* Al3B3N3SbP2 in P-62m: DFT (r2SCAN) (remark: doubtful) N(E) within ~0.4 eV of E_F 0.043 states/eV per atom
* MgCdZn2O4 in I-42m: DFT (PBEsol) (remark: doubtful) ε(0) 9.7
* 4H-germanium in P63/mmc, (10-10) facet, H-capped slab of thickness 13.9 Å: DFT (PBEsol) computed direct band gap 0.507 eV
* In5P2As3 in R3m: DFT (r2SCAN) effective mass of electrons 0.03 m₀
* tantalum(III) nitride in P63/mmc, point defect C_{N}, substitution level 1/18: DFT (PBEsol) (remark: doubtful: it includes the strain energy of another functional's geometry) substitution energy E_sub 1.13 eV
* HfSn3S7Se in Pm, In substituting for Sn (site 3 of 3), 1 in 6: PBE+D3(BJ) lattice parameter a 6.392 angstrom, lattice parameter b 3.647 angstrom, unit cell dimension c 11.67 angstrom, average distance from the dopant site to its 6 nearest neighbors 2.652 angstrom, volumetric strain based on volume per atom -0.589 %
* Ta2NbSi9C12 in P31m: DFT (PBE) heat of formation -0.05 eV atom⁻¹
* LaCu2Si2 in I4/mmm, Ga substituting for Si, 1 in 10: DFT (PBEsol) N(E) within ~0.4 eV of E_F 0.307 states/eV per atom
* cubic mercury(II) telluride in F-43m, (110) facet, 14.1 Å thick layer: hybrid DFT (HSE06) computed bandgap energy 0.77 eV [measured: bulk HgTe (zincblende, F-43m): band gap 0.0 eV (298 K, zero-gap, direct)]
* orthorhombic barium dichloride, neutral point defect V_{Cl} (3-fold site), 24-atom host supercell, Cl-rich regime: DFT (PBEsol) defect formation enthalpy ΔH_f 4.41 eV
* Ti4CN3 in P4/mmm, point defect S_{N} (site 2 of 2), substitution level 1/12: DFT (PBE) N(E) within ~0.4 eV of E_F 0.369 states/eV per atom
* AlBN2 in P3m1, point defect Si_{B} (site 1 of 4), 25% Si-doped: DFT (LDA) (remark: doubtful) net spin magnetization integrated over the cell 0.388 Bohr magnetons, maximum site-projected spin moment 0.315 Bohr magnetons
* MgZnAl4O8 in F-43m: revPBE+D3 (remark: doubtful) hole conductivity effective mass (directional harmonic mean) 1.062 m₀
* ZnGaPS in R3m, point defect Se_{S}, substitution level 1/7: HSE06@PBE computed largest gap near E_F 2.711 eV, computed energy of the lowest unoccupied state relative to the highest occupied state 2.711 eV
* MoGeSi in I4mm, neutral point defect V_{Si}, calculated in a cell of 27 atoms: DFT (PBEsol) average outward displacement of the defect's nearest neighbors -0.006 angstrom, largest displacement of a host atom 0.187 angstrom
* VSn4S5Se5 in Cm: PBE+D3(BJ) maximum site-projected spin moment 1.057 Bohr magnetons